1. Pd4Au3 (R-3m): r²SCAN modulus of elasticity in shear 35 GPa, Young's modulus (Y) 98 GPa
2. Ti3GeO8 (P-43m): r²SCAN modulus of elasticity in shear 32 GPa, Young's modulus (Y) 91 GPa
3. LiCuV2O6 (R3): r²SCAN+U modulus of elasticity in shear 48 GPa, Young's modulus (Y) 128 GPa
4. Ti3BiTe (P2_1/m): r²SCAN modulus of elasticity in shear 36 GPa, Young's modulus (Y) 91 GPa
5. CoZnGa2 (P4_2/mnm): r²SCAN modulus of elasticity in shear 66 GPa, Young's modulus (Y) 165 GPa
6. Ca3Ni6RuB2 (Cm): r²SCAN modulus of elasticity in shear 53 GPa, Young's modulus (Y) 139 GPa
7. Ba3Zn4 (Immm): r²SCAN modulus of elasticity in shear 6 GPa, Young's modulus (Y) 15 GPa
8. Sc3NiSn2 (Pnma): r²SCAN+rVV10 modulus of elasticity in shear 47 GPa, Young's modulus (Y) 119 GPa
9. Fe2BiO (I4_1/amd): r²SCAN modulus of elasticity in shear 26 GPa, Young's modulus (Y) 71 GPa
10. Sr2AuN (Cmcm): r²SCAN modulus of elasticity in shear 25 GPa, Young's modulus (Y) 64 GPa
11. SrGeN (P4/nmm): r²SCAN+rVV10 modulus of elasticity in shear 32 GPa, Young's modulus (Y) 83 GPa
12. potassium metastannate (Pnma): r²SCAN modulus of elasticity in shear 25 GPa, Young's modulus (Y) 64 GPa
13. wurtz-stannite Ag2CdSiS4: r²SCAN+rVV10 modulus of elasticity in shear 15 GPa, Young's modulus (Y) 42 GPa
14. Tc4Al11 (P-1): r²SCAN modulus of elasticity in shear 89 GPa, Young's modulus (Y) 223 GPa
15. HfZr4O (C2/c): r²SCAN modulus of elasticity in shear 60 GPa, Young's modulus (Y) 156 GPa
16. MnCoP (Pnma): r²SCAN modulus of elasticity in shear 114 GPa, Young's modulus (Y) 281 GPa
17. Ni3RuSi2 (Pmc2_1): r²SCAN modulus of elasticity in shear 85 GPa, Young's modulus (Y) 228 GPa
18. Cu4BiP10 (R3m): r²SCAN modulus of elasticity in shear 52 GPa, Young's modulus (Y) 131 GPa
19. Mo7B3 (P6_3mc): r²SCAN modulus of elasticity in shear 102 GPa, Young's modulus (Y) 274 GPa
20. trimanganese silicide (Fm-3m): r²SCAN modulus of elasticity in shear 83 GPa, Young's modulus (Y) 217 GPa
21. MgTaRu2 (Fm-3m): r²SCAN modulus of elasticity in shear 96 GPa, Young's modulus (Y) 251 GPa
22. In2TeS4 (I4/m): r²SCAN modulus of elasticity in shear 16 GPa, Young's modulus (Y) 38 GPa
23. Zr4Co2In5 (P2/m): r²SCAN modulus of elasticity in shear 61 GPa, Young's modulus (Y) 151 GPa
24. ScMo2O6 (P2_1/c): r²SCAN modulus of elasticity in shear 109 GPa, Young's modulus (Y) 281 GPa